Computed values

- adsorbate-free InAs(110), etch step PF3(g) → F (on 1 In) + PF2 (on 1 As) (PF3 breaking its P-F bond), simulation box with 1.57 nm² in-plane area: rev-vdW-DF2//r²SCAN+rVV10 (remark: not checked against measurements) E$_{ads}$ of the reactant (negative if bound) -0.31 eV, product energy minus the sum of the isolated reactant energies 0.04 eV
- amorphous Ga2O3, Ga atom (bonded to 4 O; 3.76 Å from the defect) at an O vacancy (charge 0; the missing O was bonded to 3 Ga; nearest metals Ga at 1.6 Å, Ga at 1.6 Å, Ga at 2.7 Å, Ga at 3.1 Å and Ga at 3.6 Å): r²SCAN (remark: not checked against measurements; a learned potential made the glass; with the core hole its sign may differ) initial-state Ga 1s binding energy relative to the average for gallium in the defect-free film -0.42 eV, defect-induced initial-state shift in the Ga 1s binding energy of the same atom -0.15 eV
- a-In-Ga-O (cation ratio In:Ga = 1:2), O atom (neighbours Ga at 1.80 Å (which has 4 O), Ga at 1.92 Å (4 O), In at 2.22 Å (6 O); 3.12 Å from the defect) at an O vacancy (charge 0; the missing O was bonded to 3 Ga; nearest metals Ga at 1.5 Å, Ga at 1.6 Å, Ga at 2.6 Å, In at 3.1 Å and Ga at 3.4 Å): HSE06 on r²SCAN geometries (remark: such values missed their lab check; a learned potential made the glass) ¹⁷O C_Q -4.64 MHz, asymmetry parameter of the nuclear quadrupole interaction 0.80
- unsaturated As bond with As, Ga and In back-bonds, one each, near the interface of Al$_2$O$_3$ on As-terminated In$_{0.5}$Ga$_{0.5}$As(001), 1.4 Å into the In0.5Ga0.5As from interface 2, the lower As-terminated (001) face of In0.5Ga0.5As against Al2O3, total charge 0, reaction: among the atoms of As-Cl + H2O, a step that breaks As-Cl, Al-O, Al-O and O-H and forms As-O, O-H, O-Al, Al-Cl and Al-O: RPBE (remark: one path at one site in one model; an end point may not be fully relaxed; not checked against measurements) product-state energy referenced to the isolated neutral passivated defect and gaseous H$_2$O 1.48 eV
- Mo(110) (clean), band of the rock of CH3 bonded to N (the 3rd highest in wavenumber of 4 such; one mode per cell) at the reacting site before the step NMe2* + H* → HNMe2 (earlier: HNMe2 dissociates at a bond to H), computational cell 1.1 nm² in area: GGA-PBEsol (remark: not checked against measurements) infrared intensity I$_⊥$ (per cell, field perpendicular to the surface plane) 0.0 km/mol
- amorphous multicomponent oxide with In, Ga and Zn cations in a mole ratio of 2:1:2, O atom (bonded to 1 In and 3 Zn; 2.52 Å from the defect) at an O vacancy holding one H (charge -1; as H on metal; the missing O was bonded to 1 Ga and 3 Zn; nearest metals Zn at 1.7 Å, Ga at 2.1 Å, Zn at 2.5 Å, Zn at 2.8 Å and In at 2.8 Å): LAK on r²SCAN geometries (remark: such values missed their lab check; a learned potential made the glass; it may ionize in a larger cell; metals trap two of the electrons, and in HSE06 such forms are almost never as stable as charge +1) ¹⁷O C_Q 1.52 MHz
- amorphous multicomponent oxide with In, Ga and Zn cations in a mole ratio of 4:1:1, O atom (bonded to 4 In; 2.86 Å from the defect) at an O vacancy with one H 4.0 Å away (charge -1; as H on metal; the missing O was bonded to 4 In; the metals nearest to the vacant site are In at 1.7 Å, In at 1.9 Å, In at 2.0 Å, Zn at 3.7 Å and Ga at 3.8 Å): HSE06 on r²SCAN geometries (remark: such values missed their lab check; a learned potential made the glass; metals trap two of the electrons, and in HSE06 such forms are almost never as stable as charge +1; the sign means little, as η is near 1) ¹⁷O C_Q -2.90 MHz
- ordered Mg$_{0.25}$Zn$_{0.75}$Se [P$\bar{4}$3m], substitutional As impurity at the Zn site, ordered phase of the alloy: r²SCAN with HSE06 band edges (remark: a charge may not be stable) highest stable defect charge state 2 e
- adsorbate-free In$_{0.5}$Ga$_{0.5}$As(110), etch step HF(g) → F (on 1 Ga) + H (on 1 As) (HF splitting its H-F bond, starting over Ga and As), simulation box with 1.46 nm² in-plane area: r²SCAN+rVV10 (remark: the alloy is an ordered stand-in) ZPE(TS) − ZPE(adsorbed reactant) -0.13 eV, zero-point energy difference, transition state minus isolated reactants -0.08 eV, ZPE(adsorbed reactant state) − ZPE(separated reactants) 0.05 eV, ΔE$_{ZPE}$ for forming the product from the separated reactants 0.00 eV
- lanthanum disilicide [I4$_1$/amd], pair made of the La vacancy and C at an interstitial site: LAK + defect scattering theory (remark: not checked against measurements) direction-averaged residual resistivity per atomic percent in the dilute limit 32.8 μΩ cm per at.%
- ordered Ga$_{0.75}$Al$_{0.25}$P [P$\bar{4}$3m], substitutional Si impurity at the P site, ordered phase of the alloy: r²SCAN number of unpaired electrons (q = 0) 1, number of unpaired electrons (q = -1) 0.0, Si local moment for q = 0 (PAW sphere) 0.14 μ_B
- amorphous InGaZnO$_4$ surface model (OH coverage = 6.9 nm⁻²), band of the umbrella of CH3 bonded to Ga (one mode per cell) at the reacting site after the step O-GaMe2* + H2O → O-GaMe(OH)* + CH4 (earlier: GaMe3 binds at O-H and loses Me as CH4), computational cell 1.2 nm² in area: r²SCAN+rVV10 (remark: such values missed their lab check in r2SCAN+rVV10; one small patch, and a learned potential made the glass; the product may have lower forms) harmonic frequency 1225 cm⁻¹, harmonic freq. (deuterated, H → D) 955 cm⁻¹
- COOH adsorbed on Ru(0001) precovered with 5.9 CO per nm², 1.02 nm² cell: r²SCAN+rVV10//rev-vdW-DF2 (remark: the same calculation in rev-vdW-DF2 missed its lab check on clean surfaces) formation energy relative to H$_2$O(g), CH$_4$(g) and H$_2$(g) 1.06 eV, adsorption energy difference from the bare surface (positive if weaker) -0.05 eV
- protolytic elimination of HCl from Zr(CH$_3$O)Cl$_3$ + CH$_3$OH to form Zr(CH$_3$O)$_2$Cl$_2$ in the gas phase: r²SCAN-D4//ωB97X-D3(BJ) (remark: the same calculation in ωB97M-V missed its lab check on transition metals' reaction enthalpies) ΔH$_r$(T = 298 K) 10.3 kJ mol⁻¹
- amorphous multicomponent oxide with In, Ga and Zn cations in a mole ratio of 1:2:1, In atom (bonded to 6 O at 2.16 to 2.50 Å), defect-free quenched configuration #7: HSE06 on r²SCAN geometries (remark: such values missed their lab check, which had only other elements; a learned potential made the glass) nuclear quadrupole interaction constant C_Q(¹¹⁵In) 130 MHz
- amorphous In-Zn oxide (In:Zn = 1:2), O vacancy holding one H (charge -1; with two electrons trapped on metals): r²SCAN (remark: not checked against measurements; a learned potential made the glass; with the core hole its sign may differ; most sites may ionize in a larger cell; some sites include a lasting rearrangement of the glass; most sites are probably less stable than at charge +1) scatter (1σ) of the initial-state O 1s binding-energy shift among 24 sites, each averaged over the O within 4 Å of the defect, relative to the same atoms without it 0.09 eV
- amorphous multicomponent oxide with In, Ga and Zn cations in a mole ratio of 3:1:1, In atom (neighbours O at 2.03, 2.24, 2.28, 2.33 and 2.33 Å; H at 1.86 Å; nearest metal Ga at 3.15 Å; 1.86 Å from the defect) at interstitial H (charge -1; as H on metal; nearest metals In at 1.9 Å, In at 1.9 Å, Ga at 3.2 Å, Ga at 3.3 Å and Ga at 3.3 Å): r²SCAN ΔSCF (remark: not checked against measurements; a learned potential made the glass; usually not the lowest form at this charge; without the cell's charged background, about 0.2 eV higher per unit of positive charge) In 3d core-level binding energy shift relative to the In average in the defect-free film 0.03 eV
- amorphous HfAl$_2$O$_5$ network, one Ar atom, at one cell's bottleneck, in a ring of 4 Al, 1 Hf and 5 O atoms, centred 1.84 Å from the nearest atom of the undisturbed glass, closest contact Ar to O 2.38 Å: r²SCAN+rVV10 (remark: not checked against measurements; a learned potential made the glass; counted from a lower form of the glass) overall diffusion barrier along the optimal minimum-energy path (MEP) through the glass, referenced to the lowest-energy site 2.80 eV
- a-In-Ga-O (cation ratio In:Ga = 2:1), In atom (bonded to 6 O; 3.03 Å from the defect) at interstitial H (charge -1; as a hydroxyl; nearest metals In at 2.6 Å, In at 2.6 Å, Ga at 2.8 Å, Ga at 2.9 Å and In at 2.9 Å): r²SCAN (remark: such values missed their lab check, which had only other elements; a learned potential made the glass; it may ionize in a larger cell; metals trap two of the electrons, and in HSE06 such forms are almost never as stable as charge +1; includes a lasting rearrangement of the glass) nuclear quadrupole interaction constant C_Q(¹¹⁵In) 267 MHz, asymmetry parameter of the nuclear quadrupole interaction 0.58
- Ru$_2$Si [Pnma], freestanding 0.8-nm-thick (010)-oriented thin film, conduction along [001] at 300 K, 4 atomic planes thick: PBEsol + non-self-consistent spin-orbit coupling on rescaled r²SCAN geometries (remark: not checked against measurements) ballistic conductance per unit width for a Fermi level shift of -0.2 eV 3.03 G₀/nm, ballistic conductance per unit width for a Fermi level shift of -0.1 eV 3.24 G₀/nm, ballistic conductance per unit width for a Fermi level shift of +0.1 eV 3.96 G₀/nm, ballistic conductance per unit width for a Fermi level shift of +0.2 eV 3.60 G₀/nm
- gas-phase reaction InCl2F + HF → InClF2 + HCl: r²SCAN-D4//ωB97X-D3(BJ) ΔH$_r$(T = 298 K) 53.1 kJ mol⁻¹
- otherwise clean GaSb(110), reaction SiH3* → SiH2* + H* (decomposition of an adsorbed fragment; the group's H moves to a surface Ga atom that is two bonds from its site, and its Si atom bonds to a surface Sb atom that is bonded to its site) at two bonded surface atoms (Ga-SiH3 and Sb-H), 1.58 nm² cell: transition-state theory on RPBE//r²SCAN+rVV10 (remark: r2SCAN+rVV10 missed its lab check on barriers) log k (base 10, s⁻¹), 400 °C 1.8, log k (base 10, s⁻¹), 550 °C 3.7, log k (base 10, s⁻¹), 700 °C 5.0
- HfO2 [Pca21], Ti on Hf's site, charge +2, spin 1, about C1 symmetry, nucleus: O with 3 Hf at 2.02 to 2.22 Å, 2.66 Å from the atom with the most spin: HSE (remark: a lower, rearranged state exists; the electron may be partly the host's own) p-orbital spin population in the atom's PAW sphere 0.053 electrons
- perovskite BaTiO3 with 2 La for Ba and 2 Sc for Ti in 8 formula units, one quasi-random cell, stress-free, space group Cm: r²SCAN+rVV10 (remark: not checked against measurements) average bond length d$_{av}$ of Sc 2.072 Å, minimum Sc bond distance d$_{min}$ 2.013 Å, effective coordination number of Sc 5.9, maximum Sc displacement from the ideal position 0.07 Å, maximum O displacement from the ideal position 0.17 Å
- amorphous Si$_4$O$_5$N$_2$ network, reaction Si-O + HCl → Si-Cl + H-O of one molecule with one Si-O bond, a single 1.63 Å bond, picked for its low TS energy, between the attacked Si (bound to 3 O, 1 N) and the leaving O (bound to 2 Si, bond angle 131°): transition-state theory on r²SCAN+rVV10 (remark: not checked against measurements; a learned potential made the glass; rough, as the saddle's unstable mode wasn't resolved; the attacked bond doesn't fully break; no tunnelling or back reaction) base-10 logarithm of the ZPE-inclusive rate prefactor in s⁻¹ at 25 °C 11.2, log10(k/s⁻¹) at 400 °C, with the molecule already next to the bond 4.5, base-10 logarithm of the per-bond reaction rate in s⁻¹ under equilibrium with the gas phase (p = 1 bar, T = 400 °C) 1.0, base-10 logarithm of the ZPE-inclusive rate prefactor in s⁻¹ at 400 °C 11.4, log10(k/s⁻¹) at 900 °C, with the molecule already next to the bond 7.5, base-10 logarithm of the per-bond reaction rate in s⁻¹ under equilibrium with the gas phase (p = 1 bar, T = 900 °C) 2.8
- ordered In$_{0.5}$Al$_{0.5}$P [P$\bar{4}$m2], substitutional Bi impurity at the In site, atoms exchanged with reservoirs of the pure elements: HSE (remark: not checked against measurements) formation energy ΔE$_f$ with the Fermi level at the center of the bandgap 2.25 eV, ground-state defect charge for E$_F$ − E$_V$ = E$_g$/2 0.00 e, formation energy in the +2 charge state with the Fermi level at the valence band maximum 0.84 eV, formation energy in the +1 charge state with the Fermi level at the valence band maximum 1.30 eV, formation energy in the 0 charge state with the Fermi level at the valence band maximum 2.25 eV
- the gas-phase dissociative ionization e⁻ + Ti(iPr)Cl3 → TiCl3 + iPr⁺ + 2 e⁻: CCSD(T)//ωB97X-D3(BJ) (remark: not checked against measurements; some of this molecule's thresholds have a large triples correction) thermochemical threshold at 0 K 9.68 eV
- CH$_3$C(CH$_2$)OH adsorbed on the Al/Ru-terminated RuAl(110) surface: detailed balance with unit sticking on r²SCAN+rVV10//rev-vdW-DF2 (remark: the same calculation in rev-vdW-DF2 missed its lab check on binding energies; the slab's lower magnetic state isn't used) log10 of the desorption rate constant in s⁻¹ at 200 °C 1.4, log10 of the desorption rate constant in s⁻¹ at 300 °C 4.3, log10 of the desorption rate constant in s⁻¹ at 400 °C 6.3
- a-Ga-Zn-O (cation ratio Ga:Zn = 2:1), Ga atom (with a share of the trapped electrons; neighbours O at 1.90, 1.98, 2.03 and 2.18 Å; nearest metal Ga at 2.53 Å; 1.55 Å from the defect) at an O vacancy with one H 2.6 Å away (charge -1; as H on metal; the missing O was bonded to 3 Ga; the metals nearest to the vacant site are Ga at 1.4 Å, Ga at 1.6 Å, Ga at 2.2 Å, Ga at 3.4 Å and Zn at 3.4 Å): LAK on r²SCAN geometries (remark: such values missed their lab check; a learned potential made the glass; metals trap two of the electrons) ⁷¹Ga quadrupole coupling C_Q (eQV_zz/h) -19.4 MHz, asymmetry parameter of the nuclear quadrupole interaction 0.47
- wurtzite AlN with Mg on 18.8% of the cation sites and compensating vacancies on 6.25% of the N sites, stress-free, one quasi-random Al39Mg9N45 cell, uniform polarization reversal through the layered hexagonal structure: DFT-LDA P$_s$ = ΔP/2 along the c axis 112.0 μC/cm²
- monoclinic HfO2(010) between TiN(001) electrodes with 7.5 more O per nm², O atom (bonded to 1 Ti at 1.98 Å and 2 Hf at 2.12 Å; 2.4 Å from the defect's centre; 1.9 Å into the monoclinic HfO2(010) from the electrode's outer plane) at an O vacancy (4.1 Å into the monoclinic HfO2(010) from the electrode's outer plane) in a stack: PBEsol ΔSCF on r²SCAN geometries (remark: atoms' shifts narrowly missed their lab check; one small model of the interface; includes a wider rearrangement of the stack; atoms move off their sites; the defect has rebonded away from its first site; a lower structure may be missing; the shift's zero is unsure by a few tenths of an eV) O 1s XPS chemical shift relative to the average binding energy 3–5.5 Å from the metal electrode in defect-free monoclinic HfO$_2$(010) -0.20 eV, initial-state O 1s binding-energy shift with respect to the mean peak position 3–5.5 Å from the metal in monoclinic HfO$_2$(010) without the defect 0.27 eV, O 1s ΔBE, final-state part (ref. mean line 3–5.5 Å from the metal in defect-free m-HfO$_2$(010)) -0.47 eV
- MgF$_2$ in its bulk form [P42/mnm], etch reaction MgF2(s) + N2H4(g) → MgF2(N2H4)(g): RPBE//r²SCAN+rVV10 (remark: only r2SCAN+rVV10 has a lab check's verdict) overall reaction energy per atom removed 1.96 eV